DFT results

## Si(100)-(2×1)-H phase with all dimers doubly occupied as H–Si–Si–H, band of the symmetric C-H stretch of CH3 bonded to Si (3 modes per cell) at the reacting site after the step Si-H* + SiMe3Cl → Si-SiMe3* + HCl, 1.2 nm² per periodic cell
PBEsol results
remark: not checked against measurements; the product may have lower forms; rough, from few k-points
I_IR per cell (in-plane, x + y): 6.4 km/mol

## SiO₂(101) (α-cristobalite, 4.9 single silanols/nm²), band of the skeletal bend at N bonded to two C and Si (mixed with the skeletal bend at Si bonded to two C, N and O; one mode per cell) at the reacting site after the step O-H* + SiMe2(NMe2)2 → O-SiMe2(NMe2)* + HNMe2, 1.6 nm² per periodic cell
r2SCAN+rVV10 results
remark: not checked against measurements; the product may have lower forms; less sure, as it couples to atoms that were held
per-cell infrared absorption intensity for light polarized normal to the surface: 42 km/mol

## β-Si₃N₄(0001) with NH₂ and NH coverages of 6.0 and 6.0 nm⁻², band of the antisymmetric N-H stretch of weakly hydrogen-bonded NH2 bonded to Si (2 modes per cell) at the reacting site after the step N-MoF5* + N2H4 → N-MoF4(NHNH2)* + HF (earlier: MoF6 binds at N-H and loses F as HF; one surface proton had also moved), 1.5 nm² per periodic cell
rev-vdW-DF2 results
remark: not checked against measurements; the product may have lower forms
per-cell infrared absorption intensity for light polarized normal to the surface: 4.0 km/mol

## amorphous InGaZnO₄ with 6.9 OH/nm², band of the O-H stretch of weakly hydrogen-bonded OH bonded to Ga (one mode per cell), 1.2 nm² per periodic cell
PBEsol results
remark: not checked against measurements; one small patch, and a learned potential made the glass; rough, from few k-points
I_IR per cell (in-plane, x + y): 420 km/mol

## Ge(100)-(2×1)-H phase with all dimers doubly occupied as H–Ge–Ge–H, band of the antisymmetric C-H stretch of CH3 bonded to Si (6 modes per cell) at the reacting site after the step Ge-H* + SiMe3(NMe2) → Ge-SiMe3* + HNMe2, 1.3 nm² per periodic cell
PBEsol results
remark: not checked against measurements; the product may have lower forms; rough, from few k-points
I_IR per cell (in-plane, x + y): 17 km/mol

## In₂O₃(111) (bixbyite, hydroxylated, 3.4 bridging OH/nm²), band of the O-H stretch of OH bonded to three In (one mode per cell) at the reacting site after the step O-H* + MoO2Cl2 → O-MoO2Cl* + HCl, 1.8 nm² per periodic cell
r2SCAN+rVV10 results
remark: not checked against measurements; the product may have lower forms
per-cell infrared absorption intensity for light polarized normal to the surface: 19 km/mol

## surface-hydroxylated α-Al₂O₃(0001) with bridge-bonded OH at an areal density of 15.3 nm⁻², band of the symmetric Mo-F stretch of F bonded to Mo (mixed with the bend of OH bonded to two Al; one mode per cell) at the reacting site after the step O-MoF5* + H2O → O-MoF4(OH)* + HF (earlier: MoF6 binds at O-H and loses F as HF), 1.4 nm² per periodic cell
rev-vdW-DF2 results
remark: not checked against measurements; the product may have lower forms; less sure, as it couples to atoms that were held
per-cell infrared absorption intensity for light polarized normal to the surface: 52 km/mol

## clean AlN(10-10), band of the scissor of NH2 bonded to Al and N (one mode per cell) at the reacting site after the step N2H4(g) → N2H3* + H* (at two bonded surface atoms (bare Al and bare N)), 1.2 nm² per periodic cell
PBEsol results
remark: not checked against measurements; the product may have lower forms; rough, from few k-points
I_IR per cell (in-plane, x + y): 1.3 km/mol